BiAl3Te6 in P-31m by r²SCAN+rVV10 -> ρ 5.28 g cm⁻³, energy relative to the most stable decomposition products 53 meV/atom, cohesive energy 3.29 eV/atom
orthorhombic Fe3IrCd in Cmcm, no. 63 by r2SCAN -> ρ 10.68 g cm⁻³, energy relative to the most stable decomposition products 41 meV/atom, cohesive energy 4.53 eV/atom, density of states at the Fermi energy 0.42 per eV per atom